Simulation summary

When an O atom (in C10H10LaO3; bonded to 2 O) of the adsorbed product of the step O-La(C5H5)2* + O3 → O-La(C5H5)(C5H5O3)* (earlier: LaCp3 binds at O-H and loses Cp as CpH) on α-cristobalite SiO2(101) with 4.9 Q³ silanols/nm² (surface coverage 0.61 nm⁻²) is calculated with r2SCAN ΔSCF on r2SCAN+rVV10 geometries (remark: not checked against measurements; the product may have lower forms), the initial-state part of the O 1s shift (relative to O bonded to 2 O in gaseous O3) is -5.31 eV.
We ran r2SCAN ΔSCF on r2SCAN+rVV10 geometries on a surface O atom (bonded to H and 3 La; 0.5 Å above the adsorbate-free surface's top heavy atom) beside reacted HF (split into F (on La) and H (on O)) on bare hexagonal La2O3(0001) (coverage 0.83 per nm²) (remark: its lab check passed, but had no case like this; the substrate's O line converged slowly; other products may be lower) and found that its ΔBE_initial(O 1s) vs. substrate peak is 1.32 eV.